Calculations on a single Pt adatom on two layers of pseudomorphic Ag on Pt(111) with RPBE (remark: the same calculation in r2SCAN+rVV10 missed its lab check on metal adatoms; the added element's arrangement is assumed) yield an adsorption energy from the free atom (negative if bound) of -3.155 eV.
With RPBE, we obtain for a single Ti adatom on Cu(100) under 1.5% of biaxial tension (remark: the same calculation in r2SCAN+rVV10 missed its lab check on metal adatoms) an adsorption energy from the free atom (negative if bound) of -3.120 eV.
Calculations on an individual zinc atom on a bare (0001)-oriented alpha-Al₂O₃ substrate with r²SCAN+rVV10 (remark: this method missed its lab check on metal adatoms) yield an adsorption energy from the free atom (negative if bound) of -0.383 eV.
Calculations on a single Sn adatom on Si(111), with one H on each top Si atom with PBEsol (remark: the same calculation in r2SCAN+rVV10 missed its lab check on metal adatoms; it has partly or wholly broken a bond of the surface) yield an adsorption energy from the free atom (negative if bound) of -1.773 eV.